Calculated properties

r²SCAN run on Rb3Ca2F7 (space group I4/mmm) finished: formation energy per atom = -3.6 eV per atom
r²SCAN+U+rVV10 run on C12H20Ca2CuN6O22 (space group P-1) finished: formation energy per atom = -0.9 eV per atom
r²SCAN+U+rVV10 run on RbYVCl6 (space group P-31c) finished: formation energy per atom = -2.2 eV per atom
r²SCAN run on LiY2AlO (space group P4/mmm) finished: formation energy per atom = -1.5 eV per atom